DFT results

| Compound | Case | Theory | Remark | Zn 2p chemical shift in binding energy, referenced to the average of all Zn sites in the defect-free film [eV] |
|---|---|---|---|---|
| a-Ga-Zn-O (cation ratio Ga:Zn = 1:5) | Zn atom (with a share of the trapped electrons; neighbours O at 1.96, 2.05 and 2.19 Å; nearest metal Zn at 2.64 Å; 1.65 Å from the defect) at an O vacancy (charge 0; the missing O was bonded to 4 Zn; nearest metals Zn at 1.6 Å, Zn at 1.7 Å, Zn at 1.7 Å, Zn at 2.0 Å and Zn at 3.1 Å) | LAK ΔSCF on r²SCAN geometries | not checked against measurements; a learned potential made the glass | 0.77 |